First-principles data

Crystal	System	Theory	Remark	Result
4H-SiC	Cl-for-C substitution (Cl_C), 4H polytype, charge +1, on the C site with 4 Si at 1.88 to 1.90 Å, atom: Cl with 4 Si at 2.25 to 2.62 Å, part of the defect	r2SCAN ΔSCF	such values missed their lab check, which had only other elements; the ground state's spin is unsure	Cl 2p XPS chemical shift vs. Cl on the C site (q = +3) -1.14 eV; Cl 2p initial-state CLS vs. Cl_C (q = +3) -1.17 eV; Cl 2p XPS shift due to final-state effects (referenced to chlorine substituting for carbon in the +3 charge state) 0.03 eV
2H-MoS₂	Cl–Se complex (Cl_S–Se_S), 2H polytype, at the measured lattice, charge +1, atom: Cl with 3 Mo at 2.46 Å, part of the defect	PBEsol ΔSCF on r2SCAN geometries	such values missed their lab check, which had only other elements	Cl 2p XPS chemical shift vs. Cl on the S site (q = +1) 0.04 eV
alpha-Al₂O₃	Cl–Y complex (Cl_O–Y_Al), charge +1, atom: Cl with 3 Al at 2.14 to 2.24 Å, 1 Y at 2.54 Å and 6 O at 2.69 to 2.76 Å, part of the defect	r2SCAN ΔSCF	such values missed their lab check, which had only other elements	Cl 2p XPS chemical shift vs. Cl on the O site (q = +1) -0.27 eV; Cl 2p initial-state CLS vs. Cl_O (q = +1) -0.25 eV; Cl 2p XPS shift due to final-state effects (referenced to chlorine substituting for oxygen in the +1 charge state) -0.02 eV